Calculated properties

Q: What does r2SCAN+rVV10 give for the etch step HF(g) → F (on 1 Ti) + H (on 1 O) (HF splitting its H-F bond, starting over Ti and O) on unmodified anatase TiO2(001) (1.28 nm² slab cell) (remark: not checked against measurements; no saddle was found)?
A: The activation barrier (from the start of the path) is 0.00 eV.

Task: estimate the rev-vdW-DF2//r2SCAN+rVV10 result for the reaction Hf(NMe2)4 → C8H23HfN4* + H* (by C-H scission, with the H going to the surface's N; Hf(NMe2)4 = tetrakis(dimethylamido)hafnium) on bare TiN(100) (1.16 nm² cell) (remark: r2SCAN+rVV10 missed its lab check on barriers; crowded by its periodic images).
Answer: activation barrier (from the adsorbed state) 1.32 eV and transition-state energy (relative to the separated reactants) -1.20 eV